Ag2HgGeTe4 [I-42m] was studied in rev-vdW-DF2 (remark: without LO-TO splitting), where its highest phonon wavenumber at q = 0 (without LO–TO splitting) equals 201 cm⁻¹.

Within GGA-PBEsol, InGaS2Se [Cm] is found to have an average volume per atom of 24.3 Å³ per atom.

Within B3LYP+SOC, high-temperature hexagonal barium aluminum oxide (-1.5% [1-100] uniaxial strain) is found to have a softest optical mode frequency at q = 0 (negative if unstable) of 50.20 cm⁻¹.

Tl2HSBr [P4mm] was studied in r²SCAN (remark: without LO-TO splitting), where its highest phonon wavenumber at q = 0 (without LO–TO splitting) equals 2647 cm⁻¹.

PtLiZn [I4mm] (on the lattice of PtAuZn) was studied in GGA-PBEsol, where its ab-plane electron-phonon resistivity at 300 K equals 8.842 micro-ohm cm, its 300 K lattice-scattering resistivity along c equals 16.91 micro-ohm cm, its electron-phonon coupling parameter equals 0.345 and its average distance an electron travels between collisions at 300 K equals 12.02 nm.

Within r²SCAN, AlScInN3 [P2/m] is found to have a m_e* of 0.22 mₑ.

Within HISS, brownmillerite Sr2In2O5 [Ima2] (+2% uniaxial strain along [001], other dimensions held) is found to have a calculated E_g of 3.01 eV.

Within HSE, Hf2Ti2O [P4/mmm] is found to have an average volume per atom of 16.1 Å³ per atom.

LaScGa2 [P4/mmm] was studied in HISS, where its average volume per atom equals 22.5 Å³ per atom.

Within r²SCAN, BeZnPbSiAs4 [I-4] (cell parameters taken from BeZnGeSiAs4) is found to have an average nearest-neighbor distance of 2.309 Å and an average of the 4 shortest interatomic distances from the Pb site of 2.609 Å.

ZnHfO3 [R3c] was studied in HSE, where its calculated E_g equals 5.34 eV.

CaPb2WO6 [C2/m] was studied in MS-PBEl, where its calculated minimum direct band gap equals 2.493 eV.

Within r2SCAN+rVV10, NbWSSe3 [P3m1] is found to have a density of states within about 0.2 eV of the Fermi energy of 0.501 states/eV per atom.

Within r²SCAN, LuCo2Ge2 [I4/mmm] (+3% [001] uniaxial strain, lateral dimensions fixed) (remark: without LO-TO splitting) is found to have a highest phonon wavenumber at q = 0 (without LO–TO splitting) of 305 cm⁻¹.

Cu4TeSe5 [I4/m] was studied in SevenNet-l3i5 (machine-learned potential), where its ΔH_f equals -0.01 eV per atom.

Within SevenNet-0 (machine-learned potential), Ba2GeO4 [Pnma] is found to have a ΔH_f of -2.52 eV per atom.

HfSeH2 [R-3m] was studied in rVV10 (remark: without LO-TO splitting), where its highest phonon wavenumber at q = 0 (without LO–TO splitting) equals 1292 cm⁻¹.

GaAl4N2As3 [R3m] was studied in r²SCAN (remark: without LO-TO splitting), where its highest phonon wavenumber at q = 0 (without LO–TO splitting) equals 714 cm⁻¹.

Within PET-OMAD-S (machine-learned potential), Pt5Al [Cmmm] is found to have an average volume per atom of 14.7 Å³ per atom.

La2NiO2 [I4/mmm] was studied in r²SCAN, where its average volume per atom equals 20.3 Å³ per atom.

NaLiCdO2 [P3m1] (biaxial ε_∥ = +1.5%, (11-20) plane) was studied in AM05, where its calculated E_g equals 0.90 eV.

LiCaP [P-62m] was studied in GGA-PBEsol (remark: doubtful), where its static k value equals 16.1.

Within r²SCAN, Ni4AuGa3 [P4/mmm] is found to have a ΔH_f of -0.28 eV per atom.

Within HISS, V2W [I4/mmm] is found to have a density of states within about 0.2 eV of the Fermi energy of 0.943 states/eV per atom, a Fermi-surface average of v_F of 5.171 10⁵ m/s, a C11 of 286.4 GPa, a C12 of 230.8 GPa, a C13 of 243.6 GPa and a C33 of 296.1 GPa.